DFT results

Calculations on aluminum-site thallium in monoclinic Ti-Al compound Ti4Al (C2/c) (substituted fraction x = 1/6) with r²SCAN (remark: doubtful: the average over energy may be far from the value at the Fermi level itself, and can even change the other way) yield a density of states N(E) averaged over approximately E_F ± 0.4 eV of 1.197 states/eV per atom.

Calculations on VW4CrN6 (P3m1) with AM05 yield a density of states N(E) averaged over approximately E_F ± 0.4 eV of 0.545 states/eV per atom.

With SOGGA, we obtain for orthorhombic Ni-Cu-Al compound Ni2Cu5Al (Pbam) a density of states N(E) averaged over approximately E_F ± 0.4 eV of 0.346 states/eV per atom.

Calculations on orthorhombic tungsten titanium vanadium oxide WTi2VO8 (Cmmm) with HSE (remark: not the ground state) yield a density of states N(E) averaged over approximately E_F ± 0.4 eV of 0.163 states/eV per atom, a DOS spin polarization near E_F of 85.00 % and a maximum site-projected spin moment of 1.768 Bohr magnetons.

With r2SCAN+D3(BJ)-ATM, we obtain for zinc-site magnesium in cubic Y-Zn-Al compound Y2ZnAl (Fm-3m) (substituted fraction x = 1/8) a density of states N(E) averaged over approximately E_F ± 0.4 eV of 0.561 states/eV per atom.

Calculations on ScZnIn (P31m) with HSE yield a density of states N(E) averaged over approximately E_F ± 0.4 eV of 0.497 states/eV per atom.

Calculations on orthorhombic molybdenum cobalt phosphide MoCoP (Pnma) with LDA yield a density of states N(E) averaged over approximately E_F ± 0.4 eV of 0.689 states/eV per atom.

With r2SCAN+D3(BJ)-ATM+SOC, we obtain for copper-site zinc in trigonal Hf-Cu-Sn compound HfCuSn (P31m) (substituted fraction x = 1/9) a density of states N(E) averaged over approximately E_F ± 0.4 eV of 0.434 states/eV per atom.

With BEEF-vdW, we obtain for platinum-site nickel in monoclinic Ru-Pt compound RuPt (C2/m) (substituted fraction x = 1/18) a density of states N(E) averaged over approximately E_F ± 0.4 eV of 1.055 states/eV per atom.

Calculations on Cd substituting for Mg in Ba2MgAu3Zn4 (P-4m2) (1 in 4) with HISS yield a density of states N(E) averaged over approximately E_F ± 0.4 eV of 0.440 states/eV per atom.

With HISS, we obtain for In substituting for Sn in U2Fe2Sn (P4/mbm) (25% In) (remark: doubtful: the average over energy may be far from the value at the Fermi level itself, and can even change the other way) a density of states N(E) averaged over approximately E_F ± 0.4 eV of 0.474 states/eV per atom.

With HISS, we obtain for neutral nitrogen in an interstitial position in cubic Y-Pd-Ga compound Y4PdGa12 (Im-3m) (supercell size: 34 atoms) a density of states N(E) averaged over approximately E_F ± 0.4 eV of 0.209 states/eV per atom.

With WC, we obtain for cubic Ti-Fe-In compound TiFe4In (F-43m) (remark: doubtful) a density of states N(E) averaged over approximately E_F ± 0.4 eV of 0.805 states/eV per atom, a DOS spin polarization near E_F of -6.38 % and a maximum site-projected spin moment of 1.897 Bohr magnetons.

Calculations on tungsten-site niobium in monoclinic tungsten tin sulfide WSnS4 (Cm) (substituted fraction x = 1/6) with LDA yield a density of states N(E) averaged over approximately E_F ± 0.4 eV of 0.428 states/eV per atom.

Calculations on selenium-site germanium (site 1 of 4) in hexagonal tantalum(IV) selenide (P-6m2) (substituted fraction x = 1/24) with r2SCAN+D3(BJ) yield a density of states N(E) averaged over approximately E_F ± 0.4 eV of 0.627 states/eV per atom.

With r2SCAN+D3(BJ), we obtain for a neutral silicon-on-molybdenum antisite in orthorhombic titanium molybdenum silicide Ti4MoSi3 (Cmmm) (supercell size: 32 atoms) a density of states N(E) averaged over approximately E_F ± 0.4 eV of 0.693 states/eV per atom.

Calculations on a neutral vacancy on the carbon sublattice (site 2 of 2) in orthorhombic Ge2Si3C3 (Amm2) (supercell size: 32 atoms) with GFN1-xTB (tight binding) yield a density of states N(E) averaged over approximately E_F ± 0.4 eV of 0.146 states/eV per atom.

With r²SCAN, we obtain for gallium-site zinc in rhombohedral La-Pt-Cu-Ga compound LaPt4CuGa2 (R-3m) (substituted fraction x = 1/8) a density of states N(E) averaged over approximately E_F ± 0.4 eV of 0.399 states/eV per atom.

With r²SCAN, we obtain for orthorhombic La-Ir-Cu-Al compound La2Ir3CuAl4 (C222) a density of states N(E) averaged over approximately E_F ± 0.4 eV of 0.660 states/eV per atom.

With r²SCAN, we obtain for hexagonal ordered Hf0.5Zr0.5Sb0.5As0.5 (P-6m2) a density of states N(E) averaged over approximately E_F ± 0.4 eV of 0.298 states/eV per atom.

Calculations on rhombohedral Ca-Y-Al compound CaY3Al8 (R3m) with HSE yield a density of states N(E) averaged over approximately E_F ± 0.4 eV of 0.442 states/eV per atom.

Calculations on cobalt-site manganese in tetragonal lanthanum iridium cobalt silicide LaIrCoSi2 (I-4m2) (substituted fraction x = 1/5) with HSE yield a density of states N(E) averaged over approximately E_F ± 0.4 eV of 0.322 states/eV per atom.

With HISS, we obtain for arsenic-site carbon (site 1 of 2) in monoclinic ordered NbAs0.25P0.75 (Cm) (substituted fraction x = 1/4) (remark: doubtful: the average over energy may be far from the value at the Fermi level itself, and can even change the other way) a density of states N(E) averaged over approximately E_F ± 0.4 eV of 0.183 states/eV per atom.

With r²SCAN, we obtain for tetragonal titanium arsenide Ti3As (I-4) a density of states N(E) averaged over approximately E_F ± 0.4 eV of 0.785 states/eV per atom.